DFT results

Q: What does MS0 give for LaRhIn [P6̄2m]?
A: The computed bandgap is 0.00 eV.

Task: estimate the HSE06 result for a slab cut parallel to the (100) plane of TaWO₄ (film thickness ca. 8 Å, Miller indices {001} referred to the underlying tetragonal lattice).
Answer: computed bandgap 0.00 eV